intermetallic Mg₃In in P6₃/mmc by SCAN+rVV10 (remark: doubtful: it includes the strain energy of another functional's geometry) => formation energy per atom -0.16 eV/atom
Ti₄AlGeC₂ in P6̄m2, V_Ge⁰, 32 atoms per supercell, pure elements as reference by MACE-MPA-0 (machine-learned potential) => ΔE_f 2.26 eV
EuHfS3 in Pnma, (001) surface, 12.9 Å film by HISS (remark: doubtful: this k-mesh is coarse for a metal) => CBM depth below vacuum 3.98 eV
intermetallic Co₄Ga₃Al in P4/mmm, (110) surface plane, 4.0 Å thick layer by HSE06 => theoretical band gap 0.00 eV
Ti₂Nb₄CN₅ in P1, P_N (site 1 of 5), 1 in every 15 substituted by r2SCAN => substitutional energy 2.93 eV
rock-salt SrPo, (001) surface plane, 10.1 Å thick layer by HISS+SOC => theoretical minimum direct band gap 1.936 eV
intermetallic FeOs₃In₁₂ in Amm2 by rSCAN (remark: doubtful: it includes the strain energy of another functional's geometry) => formation energy per atom -0.01 eV/atom
Heusler Rh₂NiSn by TASK => N(E) within ~0.4 eV of E_F 0.917 states/eV per atom, degree of spin polarisation around E_F -71.12 %, maximum local spin moment 0.898 μ_B
PdCo₂NiGe₂ (palladium cobalt nickel germanide) in P3m1, (112̄0) surface plane, 6.0 Å thick layer by r2SCAN => theoretical band gap 0.00 eV
BaLaS₂F in P4/nmm by r2SCAN+SOC => mean atomic volume 26.2 Å3/atom
intermetallic La₄RuIr in Cmmm, (010) surface plane, 14.2 Å thick layer by PBEsol => electron work function 2.76 eV
Sc5BiSb3Te in Cm by r2SCAN => average distance from Bi to its 6 nearest neighbors 2.976 angstrom, average distance from Sb to its 6 nearest neighbors 2.941 angstrom
TaNbC (tantalum niobium carbide) in P3m1 by PET-OMAD-S (machine-learned potential) => elastic tensor component C44 65.86 GPa, polycrystalline Poisson's ratio ν (Hill average) 0.314
intermetallic TaNbCo₃Cu in Amm2, Mo_Ta, 1 in every 6 substituted by r2SCAN => substitutional energy 0.51 eV
Tc₂P₃ (technetium phosphide) in C2/m by HSE06 => N(E) within ~0.4 eV of E_F 0.194 states/eV per atom
intermetallic LaZn₂GaAl in Imm2, (010) surface plane, 10.5 Å thick layer by HSE06 (remark: doubtful: it includes the strain energy of another functional's geometry) => surface energy per unit area 1.27 J m-2
Ga₆N₃As₂Sb in Cm by r2SCAN => N(E) within ~0.4 eV of E_F 0.095 states/eV per atom
intermetallic NiBi₂ in Pa3̄, Pb_Bi, 1 in every 16 substituted by PBEsol => substitutional energy 0.30 eV
Ca₃TeC₃ in P6̄m2 by rSCAN => optical absorption threshold at 10 per micron 2.218 eV, optical reflectance for 589 nm light 28.66 %, refractive index at a wavelength of 589 nm 3.298, k (589 nm) 0.128, refractive index at a wavelength of 193 nm 1.825, k (193 nm) 1.731
KAuCdS₂ (potassium gold cadmium sulfide) in P2/c, (010) surface plane, 16.0 Å thick layer by HISS => VBM depth below vacuum 5.78 eV
LaAgMoWO₈ in I4̄ by r2SCAN (remark: doubtful) => hole effective mass (harmonic mean over directions) 5.928 m₀
intermetallic YZnSn₂ in P4/nmm, (100) surface plane, 8.6 Å thick layer by r2SCAN => mean NN distance 2.843 angstrom, slab thickness between the outermost nuclei 6.879 angstrom, min. internuclear distance 2.633 angstrom
intermetallic Nb₇Mn₆ in R3̄m, (101̄1) surface plane, 8.4 Å thick layer by PBEsol => theoretical band gap 0.00 eV
Y2CoS2Te2O14 in P-1, La substituting for Y, 1 in 4 by PBEsol => theoretical occupied-unoccupied gap 0.366 eV
KGeF2Cl in P21/m, (010) surface, 5.9 Å film by r2SCAN+D3(BJ) => surface energy per unit area 0.22 J m-2
Hf₅Se₄ (hafnium selenide) in I4/m by r2SCAN => formation energy per atom -1.06 eV/atom
Sr₂Pd₄ZnP₃ (strontium palladium zinc phosphide) in C222, Li_Pd (site 1 of 3), 1 in every 12 substituted by r2SCAN => substitutional energy -0.34 eV
Cu₂ZnGeTe₄ in I4̄, Ta_Cu (site 2 of 2), 1 in every 8 substituted by HSE06 (remark: doubtful: the moment doesn't fit the electron count, so bands are partly filled on this k-mesh) => theoretical occupied-unoccupied gap 0.000 eV, total spin magnetic moment of the cell 0.750 μ_B, maximum local spin moment 0.942 μ_B
SiGe in P1, V_Ge⁰ (site 3 of 7), simulation box of 28 atoms by r2SCAN (remark: doubtful: the moment doesn't fit the electron count, so bands are partly filled on this k-mesh) => total spin magnetic moment of the cell 0.665 μ_B, maximum local spin moment 0.155 μ_B
Ba₂SeH₂ in P3̄m1, (101̄1) surface plane, 17.3 Å thick layer by r2SCAN => surface energy per unit area 0.70 J m-2
intermetallic ScAg₂In₄ in P4/mmm, Zn_In, 1 in every 16 substituted by PBEsol => N(E) within ~0.4 eV of E_F 0.367 states/eV per atom
CoTeS₂ in R3̄m, P_S, 7.14% P-doped by LDA (remark: doubtful: the cells may differ in a second way, such as a distortion that only some of them made, so their differences needn't come from the stated change) => N(E) within ~0.4 eV of E_F 0.478 states/eV per atom